Simulation summary

At the HSE06 level, monoclinic Ca2TiSnO6 (P21/c) shows a formation energy from the elements of -2.78 eV per atom.

According to RPBE, the hexagonal ErNiP(10-14) surface (P63/mmc) has a non-dissociative N2 adsorption energy with the RPBE functional of -0.62 eV.

At the the study of adsorption in HSE06 (starting from r2SCAN's structures) level, the tetragonal Ti4In2C(001) surface (I41/amd) shows a hybrid-DFT (HSE06) adsorption energy for *H of -0.03 eV.

At the r2SCAN+rVV10 level, monoclinic S2I2O11 (iodyl disulfate) (P21/c) shows a theoretical bandgap energy of 3.31 eV.

According to r²SCAN, orthorhombic K2PbIn2O6 (Cmcm) has a volume of 16.1 Å³/atom.

At the r2SCAN+U level, rhombohedral Li16Mn7SiTe8O48 (R3) shows a volumetric mass density of 5.15 g/cm3 and an energy relative to competing phases of 80 meV per atom.

At the HSE06 level, double perovskite LiLa2TaO6 shows a theoretical direct band gap of 5.64 eV.

At the r²SCAN level, the tetragonal rutile stannic oxide(210) surface shows a γ_surf of 1.61 J/m2.

According to LDA, stannite-type Cu2HgGeTe4 (compare: mixture) has a volume in the local-density approximation of 27.09 Å³/atom and a formation energy in the local density approximation of -0.071 eV per atom.

According to HSE06+D3, Ag2ZnSnS4 (I-42m) has a theoretical direct band gap of 1.46 eV, a theoretical SOC-corrected band gap of 1.44 eV, a volumetric mass density of 4.94 g/cm3 and an energy relative to competing phases of 18 meV per atom. As measured, Ag2ZnSnS4 (pirquitasite, I-4) has a density of 4.822 g/cm³ (calculated from X-ray cell, X-ray diffraction).

At the r2SCANh level, triclinic Mg15CdZn8Se16S8 (P1) shows a theoretical bandgap energy of 3.59 eV.

At the r2SCAN+rVV10 level, monoclinic CoSbSe (P2/m) shows a bulk modulus of 106 GPa.

At the r²SCAN level, hexagonal BaPdAs (P-6m2) shows a formation energy from the elements of -1.07 eV per atom.

At the r2SCAN+rVV10 level, LuNiO3 (Pnma) shows a bulk modulus of 215 GPa.

At the r²SCAN level, the tetragonal BaPtSi3(100) surface (I4mm) shows a γ_surf of 0.85 J/m2.

According to r²SCAN, the tetragonal Tl3HgBr5(111) surface (I4/mcm) has a γ_surf of 0.12 J/m2.

According to the study of adsorption in BEEF-vdW (on RPBE's structures), the (100) surface of Hf5OsSb2 (I4/mcm) (slab: large) has a BEEF-vdW error estimate for E_ads(O) of 0.36 eV.

At the r²SCAN level, tetragonal FeCo4 (I4/m) shows a Wulff shape elongation of 1.01, a flatness of the Wulff construction of 1, a Wulff-shape surface energy Σγ_hkl A_hkl/ΣA_hkl of 2.60 J/m2, an E_f of a 5 nm nanoparticle of 0.148 eV per atom and a sphericity of the Wulff shape of 0.95.

At the r²SCAN level, the AuBe5-type ZrNi5(111) surface shows a γ_surf of 2.32 J/m2.

According to r2SCAN+U, orthorhombic Ba2HoCu2CoO7 (Pmc21) (remark: 4f moments left out) has a magnetic moment of 0.00 μ_B/atom.

According to r²SCAN, BaAgIn4 (Cmcm) has a volumetric mass density of 7.16 g/cm3, an energy relative to competing phases of 56 meV per atom, a crystal binding energy relative to isolated atoms of 2.79 eV per atom and a N(E_F) of 0.32 per eV per atom.

According to r2SCAN+rVV10, monoclinic AgZnInSe3 (Cm) has a lowest antisite pair formation energy of 0.14 eV.

According to r²SCAN, wurtzite-derived Zn3MoN4 has a lowest antisite pair formation energy of 4.08 eV.

At the r²SCAN level, tetragonal ZnInAlS4 (I-4) shows a band gap temperature coefficient near 300 K at fixed lattice (r2SCAN phonons) of -0.815 meV/K.

According to r²SCAN, monoclinic K2SrZn2O4 (C2/m) has a volume of 16.9 Å³/atom.

At the GGA-PBEsol level, rhombohedral Sc4Te2Se (R-3m) (remark: the magnetic order is undecided) shows a magnetic moment of 0.10 μ_B/atom.

According to r²SCAN, the rhombohedral Dy2AuZn16(10-11) surface (R3m) has a γ_surf of 1.25 J/m2.

At the r²SCAN level, the tetragonal Ag2InAlSe4(102) surface (I-4) shows a γ_surf of 0.42 J/m2.

At the r2SCAN+D4 level, delta-gallium(II) selenide shows a formation energy from the elements of -0.68 eV per atom. Experimentally, GaSe (phase not stated) has a formation enthalpy of -0.7514 eV/atom (single crystal, 298.15 K, combustion and synthesis calorimetry).

At the HSE06+D3 level, monoclinic Cu2ZnSiTe2Se2 (C2) shows a formation energy from the elements of -0.36 eV per atom.

At the rev-vdW-DF2 level, rhombohedral ScSbSe3 (R3m) shows a theoretical bandgap energy of 0.84 eV.

According to HSE06, as a correction to r2SCAN+rVV10, the tetragonal Zn2GeTe4(100) surface (I-42m) has an ionisation energy calculated with HSE06 of 5.74 eV and an E_vac − E_C (HSE06) of 4.67 eV.